Computed values

AuGaSe2 in P42/m, #84 / EV93 / electron effective mass 0.91 m_0
GaAl4P2As3 in R3m, #160 / DFT (PBEsol) / electron effective mass 0.33 m_0